Compound & Symmetry & Case & Method & Remark & Result \\
\hline
rock salt lithium hydride & - & Cd atom occupying a Li lattice site (Cd$_{Li}$) & DD-RSH-CAM & further charges may be stable & transition level above valence band (+1/-1) 4.55 eV; transition level below conduction band (+1/-1) 0.54 eV \\
InN0.977Sb0.023 & P63mc & random alloy & HSE06 & - & theoretical band gap 0.37 eV \\
rhombohedral CN$_3$Ti$_4$(01-18) slab & #166 & CN3Ti4 termination above CN3Ti4 & r2SCAN & - & surface energy 1.57 J/m² \\
orthorhombic BCaO$_4$Sc(010) slab & #62 & a half-occupied layer of BCaO4Sc termination above BCaO4Sc & r2SCAN & - & outer atoms move out from slab middle (Sc) -0.32 Å; outer atoms move out from slab middle (B) -0.03 Å; outer atoms move out from slab middle (Ca) -0.02 Å \\